Computed values

Formula; System; Theory; Remark; Result
GaAs (F-43m) with C on 6.25% of the As sites (1.4×10²¹ cm⁻³); periodic array of neutral dopants, at the undoped r2SCAN lattice, no spin-orbit coupling; TASK on r2SCAN geometries; not checked against measurements; rms hole–impurity matrix element times supercell volume at momentum transfer 0.78 Å⁻¹, 0.29 eV from the band edge 45 eV Å³
crystalline SiGe (F-43m) containing 6.25 B_Ge impurities per hundred Ge sites (1.5×10²¹ cm⁻³); ordered alloy, periodic dopants in charge state q = 0, undoped lattice parameters from r2SCAN, w/o SOC; LAK on r2SCAN geometries; not checked against measurements; rms hole–impurity matrix element times supercell volume at momentum transfer 0.80 Å⁻¹, 0.36 eV from the band edge 24 eV Å³
crystalline InP (F-43m) containing 6.25 Ge_P impurities per hundred P sites (1.2×10²¹ cm⁻³); without spin-orbit coupling, r2SCAN+rVV10 cell size and shape kept as before doping, periodically spaced neutral dopants; r²SCAN; not checked against measurements; rms hole–impurity matrix element times supercell volume at momentum transfer 0.76 Å⁻¹, 0.25 eV from the band edge 150 eV Å³
crystalline InP (F-43m) containing 6.25 Mg_In impurities per hundred In sites (1.2×10²¹ cm⁻³); without spin-orbit coupling, r2SCAN+rVV10 cell size and shape kept as before doping, periodically spaced neutral dopants; r²SCAN; not checked against measurements; rms hole–impurity matrix element times supercell volume at momentum transfer 0.76 Å⁻¹, 0.25 eV from the band edge 23 eV Å³